When stepped Mo(321) with one Mo atom at a depth of 0.7 Å replaced by Zr is calculated with r2SCAN+rVV10 on rescaled rev-vdW-DF2 geometries (remark: the same calculation in rev-vdW-DF2 missed its lab check on pure metals), the substitutional energy of Zr at the Mo site (μ_Zr and μ_Mo from the pure solids) is -1.09 eV and the E_seg (vs. equivalent site 4.0 Å deep, negative when this site is preferred) is -0.93 eV.